Simulation summary

Compound  Symmetry  System  Method  Remark  Result  measured
Na6AsPS8  Pm  -  SG4  -  computed band gap E_g 2.24 eV  -
InTlF6  R-3  -  PBEsol  doubtful  direction-averaged hole mass m_h (harmonic mean) 2.251 mₑ  -
Sc4RhCu2Ga  R-3m  -  PET-OMat-S (machine-learned potential)  -  G_VRH 40.48 GPa; VRH Young's modulus 106.2 GPa; second-order elastic constant C11 153.9 GPa; second-order elastic constant C12 72.94 GPa; second-order elastic constant C13 56.06 GPa; second-order elastic constant C33 172.0 GPa  -
TiPtGe2  Pmc21  -3% uniaxial strain along [010]  PBEsol  -  a-axis length 3.443 angstrom; unit-cell edge length b 6.240 angstrom; unit-cell parameter c 6.070 angstrom; crystallographic density D_x 9.886 g/cm³; average nearest-neighbor distance ⟨d_NN⟩ 2.547 angstrom; shortest Ge–neighbor distance in the first coordination shell 2.515 angstrom  -
FePd4Ni4  C2/m  -2% equibiaxial strain in (100)  PBEsol  -  a-axis length 8.250 angstrom; unit-cell edge length b 3.657 angstrom; unit-cell parameter c 7.612 angstrom; crystallographic density D_x 10.80 g/cm³; average nearest-neighbor distance ⟨d_NN⟩ 2.503 angstrom; shortest Fe–neighbor distance in the first coordination shell 2.526 angstrom  -
Ti3Al  P63/mmc  +0.5% biaxial strain in the (11-20) plane  HSE06  -  computed band gap E_g 0.00 eV  unstrained Ti3Al (P63/mmc): band gap = 0 eV (metallic, no gap)
C6N4  P2_1/c  +0.8% equibiaxial strain in (010)  r2SCAN+D3(BJ)  -  electron effective mass m* 1.41 mₑ  -
Mg2Cd5Te7  R3m  -  vdW-DF-cx  -  computed band gap E_g 1.04 eV  -